Computed values

ordered Ge$_{0.7}$Si$_{0.3}$ in Cm, neutral lithium interstitial, 30-atom cell, Ge-rich / PET-OMat-S (machine-learned potential) / ΔE$_{f}$ 0.0 eV
HfCoNiSi$_{2}$ in C2/m, neutral hafnium vacancy, 30-atom cell, from the pure elements / SevenNet-0 (machine-learned potential) / ΔE$_{f}$ 3.4 eV
ordered Mg$_{0.6}$Zn$_{0.4}$O in C2/m, neutral oxygen vacancy (next to 2 Mg and 4 Zn), 30-atom cell, from the pure elements / SevenNet-l3i5 (machine-learned potential) / ΔE$_{f}$ 4.7 eV
ordered In$_{0.6}$Al$_{0.4}$As$_{0.8}$Sb$_{0.2}$ in Cm, neutral indium vacancy (site 2 of 3), 30-atom cell, from the pure elements / DFT (PBEsol) / ΔE$_{f}$ 2.6 eV
ordered Ta$_{0.5}$Nb$_{0.5}$C in P$\bar{6}$m2, neutral niobium vacancy, 32-atom cell, from the pure elements / PET-MAD-S 1.6 (machine-learned potential) / ΔE$_{f}$ 5.0 eV
Ti$_{2}$TaWN$_{2}$ in P4mm, neutral titanium vacancy (site 1 of 2), 24-atom cell, from the pure elements / DFT (PBEsol) / ΔE$_{f}$ 2.4 eV
LiB4Ge in Pmmm, neutral B vacancy (site 1 of 2), 24-atom cell, from the pure elements / AM05 (remark: doubtful: it includes the strain energy of another functional's geometry) / ΔE$_{f}$ 1.2 eV
LiGaS2 in Pna21, neutral S vacancy (site 1 of 2), 32-atom cell, from the pure elements / DFT (r2SCAN) / ΔE$_{f}$ 3.1 eV
chalcopyrite zinc germanium phosphide, neutral copper interstitial, 32-atom cell, from the pure elements / DFT (PBEsol) / ΔE$_{f}$ 1.7 eV
GeSiCSn in R3m, neutral Ge interstitial, 28-atom cell, from the pure elements / DFT (PBE) (remark: doubtful: it includes the strain energy of another functional's geometry) / ΔE$_{f}$ 4.3 eV
fcc nickel, neutral monovacancy, 27-atom cell, from the pure elements / MEAM (force field) / ΔE$_{f}$ 1.5 eV [measured: Ni (Fm-3m): vacancy formation energy 1.74 eV]
ordered Ga$_{0.5}$Al$_{1.5}$O$_{3}$ in R$\bar{3}$, neutral aluminum vacancy (site 1 of 2), 40-atom cell, from the pure elements / DFT (PBE) / ΔE$_{f}$ 12.1 eV
Sc2InN3 in P-3m1, neutral F interstitial, 24-atom cell, from the pure elements / DFT (PBEsol) / ΔE$_{f}$ 1.1 eV
ZrSn$_{3}$S$_{3}$Se$_{5}$ in Pm, neutral selenium interstitial, 24-atom cell, from the pure elements / MACE-MPA-0+D3(BJ) (machine-learned potential) / ΔE$_{f}$ 1.0 eV
ordered Hf$_{0.25}$Zr$_{0.5}$Ti$_{0.25}$O$_{2}$ in I$\bar{4}$, neutral zirconium vacancy (4-fold site), 24-atom cell, from the pure elements / MACE-MPA-0 (machine-learned potential) / ΔE$_{f}$ 13.9 eV
Nb$_{3}$Ag in P2/m, neutral silver vacancy, 32-atom cell, Nb-rich / r2SCAN+D3(BJ) / ΔE$_{f}$ 2.5 eV
ordered CuIn$_{0.5}$Al$_{0.5}$O$_{2}$ in Pnnm, neutral indium vacancy, 32-atom cell, from the pure elements / PET-OMat-S (machine-learned potential) / ΔE$_{f}$ 5.2 eV
IrPtNi$_{2}$Si$_{4}$ in Pm, neutral nickel interstitial, 32-atom cell, from the pure elements / DFT (PBEsol) / ΔE$_{f}$ 0.4 eV
löllingite-type ruthenium diarsenide, neutral antisite arsenic on the ruthenium sublattice, 24-atom cell, Ru-rich / DFT (PBEsol) (remark: doubtful: it includes the strain energy of another functional's geometry) / ΔE$_{f}$ 4.2 eV
Ge$_{7}$Si$_{5}$ in Cm, neutral silicon vacancy (site 1 of 5), 36-atom cell, Si-rich / DFT (PBEsol) / ΔE$_{f}$ 2.6 eV
Li$_{4}$CaMgSi$_{2}$ in R3m, neutral magnesium vacancy, 32-atom cell, from the pure elements / DFT (PBE) (remark: doubtful: it includes the strain energy of another functional's geometry) / ΔE$_{f}$ 0.0 eV
ordered Ge$_{1.5}$Si$_{1.5}$N$_{4}$ in P$\bar{6}$, neutral germanium interstitial, 28-atom cell, from the pure elements / DFT (PBEsol) / ΔE$_{f}$ 5.0 eV
zincblende Si$_{0.5}$Ge$_{0.5}$ in F$\bar{4}$3m, neutral lithium interstitial, 54-atom cell, Si-rich / DFT (PBEsol) / ΔE$_{f}$ 0.2 eV
Ni$_{20}$B$_{6}$Sn$_{3}$ in Fm$\bar{3}$m, neutral nickel vacancy (3-fold site), 29-atom cell, from the pure elements / PET-OMat-S (machine-learned potential) / ΔE$_{f}$ 1.6 eV